Calculated properties

We ran r2SCAN on Mg3Cd2S2Te3 (space group R3m) (remark: without LO-TO splitting) and found that its maximum zone-center phonon frequency (no LO-TO splitting) is 310 1/cm.
When HfTiTe6 (space group Pm) is calculated with rVV10, the calculated density is 7.013 g/cm3, the mean NN distance is 2.902 Å, the unit-cell parameter a is 6.011 Å, the unit-cell parameter b is 3.874 Å, the unit-cell parameter c is 10.18 Å and the angle between the a and c axes of the conventional cell is 97.69 degrees.